Within GGA-PBE, HfZrSi2O8 [Pm] is found to have a cell volume per atom of 11 A^3/atom.